DFT results

Q: What does LAK give for PbSnGeSiO8 (P2) (remark: doubtful: it includes the strain energy of another functional's geometry)?
A: The alloy formation enthalpy from the P2 parent compounds SnGe2SiO8 and SnPb2SiO8 is 56.80 meV/atom.